Within HSE12s, Pd3AuCu2Sn8 [Pm] (remark: doubtful: it includes the strain energy of another functional's geometry) is found to have an energy of mixing from Pd2CuSn4 and Au2CuSn4 in the R-3m structure of -1.591 meV/atom.